HSE06+D3 predicts that Tl₂LuYO₄ (#10) has a magnetic moment per atom of 0.0 Bohr magnetons per atom.
r2SCAN+U predicts that Zn₃Fe₃O₈ (#12) (remark: the magnetic order is undecided) has a magnetic moment per atom of 0.0 Bohr magnetons per atom.
r2SCAN gives Sr₄O(PO₄)₂ (#121) a magnetic moment per atom of 0.0 Bohr magnetons per atom.
r2SCAN predicts that Si2BON3 (Ima2) has a magnetic moment per atom of 0.0 Bohr magnetons per atom.
BEEF-vdW predicts that ZnBe₂N₂ (#119) has a magnetic moment per atom of 0.0 Bohr magnetons per atom.
r2SCAN gives Na₉Ir₂O₉ (#2) a magnetic moment per atom of 0.0 Bohr magnetons per atom.
PBE predicts that SbO₂ (#59) has a magnetic moment per atom of 0.0 Bohr magnetons per atom.
r2SCAN gives SrMg₂P₂ (#139) a magnetic moment per atom of 0.0 Bohr magnetons per atom.
r2SCAN predicts that Ta₄PdSi (#124) has a magnetic moment per atom of 0.0 Bohr magnetons per atom.
r2SCAN predicts that Rb₄OCl₂ (#139) has a magnetic moment per atom of 0.0 Bohr magnetons per atom.
HSE06 gives LiLa₂TaO₆ (#148) a magnetic moment per atom of 0.0 Bohr magnetons per atom.
r2SCAN predicts that LiCo₂CrS₄ (#166) has a magnetic moment per atom of 0.0 Bohr magnetons per atom.
r2SCAN gives ScCo₃C (#194) a magnetic moment per atom of 0.0 Bohr magnetons per atom.
PBE predicts that Eu₂PF₂ (#164) has a magnetic moment per atom of 2.6 Bohr magnetons per atom.
PBE gives LuAuGe (#186) a magnetic moment per atom of 0.0 Bohr magnetons per atom.
r2SCAN+rVV10 gives Rb₂CuZn₃Sb₄ (#132) a magnetic moment per atom of 0.0 Bohr magnetons per atom.
r2SCAN+rVV10 predicts that CsRbO (#10) has a magnetic moment per atom of 0.0 Bohr magnetons per atom.
r2SCAN+rVV10 predicts that Na₂Si₅B₅₀O₁₈ (#1) has a magnetic moment per atom of 0.0 Bohr magnetons per atom.
r2SCAN+U gives CaCrF₆ (#148) a magnetic moment per atom of 0.2 Bohr magnetons per atom.
r2SCAN+rVV10 gives Y₃NCl₆ (#2) a magnetic moment per atom of 0.0 Bohr magnetons per atom.
r2SCAN gives Ba₃La₂As₄ (#193) a magnetic moment per atom of 0.0 Bohr magnetons per atom.
r2SCAN predicts that Si3B4O12 (Cm) has a magnetic moment per atom of 0.0 Bohr magnetons per atom.
PBE predicts that Cs₅GdO₄ (#5) has a magnetic moment per atom of 0.7 Bohr magnetons per atom.
r2SCAN predicts that LiMnCuGe (#216) has a magnetic moment per atom of 0.0 Bohr magnetons per atom.
r2SCAN+rVV10 predicts that CrSCl (#216) has a magnetic moment per atom of 0.0 Bohr magnetons per atom.
r2SCAN+rVV10 predicts that Li₂CdCl₄ (#74) has a magnetic moment per atom of 0.0 Bohr magnetons per atom.
r2SCAN gives NaInSn₃ (#10) a magnetic moment per atom of 0.0 Bohr magnetons per atom.
HSE06 predicts that aphthitalite (K₃Na(SO₄)₂) has a magnetic moment per atom of 0.0 Bohr magnetons per atom.
HSEsol predicts that K₁₀Pd₅Cl₂₄ (#99) has a magnetic moment per atom of 0.0 Bohr magnetons per atom.
r2SCAN gives TiBe₂C₂ (#164) a magnetic moment per atom of 0.0 Bohr magnetons per atom.
r2SCAN predicts that Tc₃N₂ (#166) has a magnetic moment per atom of 0.0 Bohr magnetons per atom.
PBE gives KAgNi₂F₆ (#225) a magnetic moment per atom of 0.0 Bohr magnetons per atom.